Computed values

When D011 Al3Ni is calculated with GGA-PBEsol (remark: not checked against measurements), the electron-phonon coupling constant λ is 0.306, the transport electron-phonon coupling constant λ_tr (along a) is 0.286, the transport electron-phonon coupling constant λ_tr (along b) is 0.310, the transport electron-phonon coupling constant λ_tr (along c) is 0.297 and the logarithmic average phonon energy ω_log is 23.7 meV.